First-principles data

Q: What does optB88-vdW give for Ag₂Te₃ (Fdd2, #43)?
A: The density of states N(E) averaged over approximately EF ± 0.2 eV is 0.065 states/eV per atom.

Q: What does DFT (PBEsol) give for V5Mo2 (I4/mmm)?
A: The density of states N(E) averaged over approximately EF ± 0.2 eV is 1.204 states/eV per atom, the VRH shear modulus G is 61.31 GPa, the Hill Young's modulus EH is 168.2 GPa, the C11 is 364.9 GPa, the C12 is 133.1 GPa and the C13 is 159.6 GPa.

Q: What does AM05 give for BaRuSbO₆ (P312, #149)?
A: The density of states N(E) averaged over approximately EF ± 0.2 eV is 0.311 states/eV per atom, the degree of spin polarisation around EF is 66.63 % and the max. atomic spin moment ms is 1.738 μB.

Task: estimate the hybrid DFT (HSE06) result for MnTaSe3 (P21/m) (at 2 GPa).
Answer: density of states N(E) averaged over approximately EF ± 0.2 eV 0.454 states/eV per atom and max. atomic spin moment ms 4.085 μB

Q: What does EV93 give for BiInSb₂Te₆ (Imm2, #44) (applied [001]–[010] shear of +2.4%)?
A: The density of states N(E) averaged over approximately EF ± 0.2 eV is 0.458 states/eV per atom.

Task: estimate the DFT (PBEsol) result for TiMo₅Ir₂ (P4̄m2, #115) (uniaxial strain ∥ [100]: +1.5%).
Answer: density of states N(E) averaged over approximately EF ± 0.2 eV 1.032 states/eV per atom, strain energy per atom 4.338 meV/atom and σ_uniaxial (tensile > 0) 6.337 GPa

Task: estimate the rev-vdW-DF2 result for Zr₃Te₂ (I4/mmm, #139) (under biaxial strain of +1.5% in the (001) plane).
Answer: density of states N(E) averaged over approximately EF ± 0.2 eV 0.632 states/eV per atom, strain energy per atom 6.309 meV/atom and average in-plane normal stress (+ tensile, − compressive) 2.718 GPa

Q: What does rSCAN give for MnCo₂Ga₃ (P4/mmm, #123)?
A: The density of states N(E) averaged over approximately EF ± 0.2 eV is 0.366 states/eV per atom, the degree of spin polarisation around EF is -7.89 % and the max. atomic spin moment ms is 2.856 μB.

Q: What does AM05 give for tungsten diphosphide (WP₂) (Cmc2₁, #36)?
A: The density of states N(E) averaged over approximately EF ± 0.2 eV is 0.181 states/eV per atom.

Task: estimate the DFT (LDA) result for LuN₂ (Fm3̄m, #225) (in the NpN₂ lattice).
Answer: density of states N(E) averaged over approximately EF ± 0.2 eV 1.204 states/eV per atom, average electron speed at the Fermi level 3.724 10⁵ m/s, C12 309.7 GPa and C44 59.54 GPa

Task: estimate the SCAN+rVV10 result for RhAg3Cu4 (P2/m).
Answer: density of states N(E) averaged over approximately EF ± 0.2 eV 0.449 states/eV per atom

Task: estimate the DFT (r2SCAN) result for MgInSnSb (P4mm, #99) (uniaxial strain ∥ [001]: +1.5%) (remark: doubtful).
Answer: density of states N(E) averaged over approximately EF ± 0.2 eV 0.360 states/eV per atom and average electron speed at the Fermi level 9.980 10⁵ m/s

Task: estimate the DFT (r2SCAN) result for WIrNi₄ (F4̄3m, #216) (under biaxial strain of -1% in the (001) plane).
Answer: density of states N(E) averaged over approximately EF ± 0.2 eV 1.011 states/eV per atom, strain energy per atom 3.893 meV/atom and average in-plane normal stress (+ tensile, − compressive) -5.257 GPa

Task: estimate the DFT (PBEsol) result for Pd₅CuCd₄ (P4/mmm, #123) (uniaxial strain ∥ [110]: +3%).
Answer: density of states N(E) averaged over approximately EF ± 0.2 eV 0.293 states/eV per atom, strain energy per atom 4.706 meV/atom and σ_uniaxial (tensile > 0) 3.314 GPa

Q: What does r2SCAN+SOC give for K2TaAlO6 (Fm-3m)?
A: The density of states N(E) averaged over approximately EF ± 0.2 eV is 0.587 states/eV per atom.

Task: estimate the WC result for V₂MoTiN₄ (P6̄m2, #187) (in the V₂MoCrN₄ lattice).
Answer: density of states N(E) averaged over approximately EF ± 0.2 eV 0.539 states/eV per atom

Q: What does hybrid DFT (HSE06) give for NbZnCd2In3 (C2/m)?
A: The density of states N(E) averaged over approximately EF ± 0.2 eV is 0.236 states/eV per atom.

Q: What does OFR2 give for Pd5Cu3 (P4/mmm) (+0.75% shear strain between [100] and [001])?
A: The density of states N(E) averaged over approximately EF ± 0.2 eV is 1.103 states/eV per atom.

Q: What does DFT (PBEsol) give for GdCoGe₃ (I4mm, #107)?
A: The density of states N(E) averaged over approximately EF ± 0.2 eV is 0.388 states/eV per atom, the degree of spin polarisation around EF is -15.62 %, the VRH shear modulus G is 55.23 GPa, the Hill Young's modulus EH is 141.9 GPa, the C11 is 192.7 GPa and the C12 is 65.18 GPa.

Task: estimate the r2SCAN+rVV10 result for Mn₂Pd₃Ge (P3̄m1, #164) (under 6 GPa).
Answer: density of states N(E) averaged over approximately EF ± 0.2 eV 0.389 states/eV per atom, degree of spin polarisation around EF -9.49 % and max. atomic spin moment ms 4.107 μB

Task: estimate the DFT (PBEsol) result for PdAu₃Sn₆ (P3m1, #156) (under biaxial strain of -1.6% in the (0001) plane) (remark: doubtful: the average over energy may be far from the value at the Fermi level itself, and can even change the other way).
Answer: density of states N(E) averaged over approximately EF ± 0.2 eV 0.422 states/eV per atom

Task: estimate the DFT (r2SCAN) result for Mo4Cu3 (Fmmm) (+2.4% uniaxial strain along [001]).
Answer: density of states N(E) averaged over approximately EF ± 0.2 eV 0.627 states/eV per atom, strain energy per atom 3.563 meV/atom and σ_uniaxial (tensile > 0) 3.355 GPa

Task: estimate the r2SCAN+D3(BJ) result for Sb₃Te₄ (R3̄m, #166) (under 1.5 GPa).
Answer: density of states N(E) averaged over approximately EF ± 0.2 eV 0.462 states/eV per atom

Q: What does DFT (PBEsol) give for Pt5GeP (P4/mmm) (on the lattice of Pt5SnP)?
A: The density of states N(E) averaged over approximately EF ± 0.2 eV is 0.464 states/eV per atom.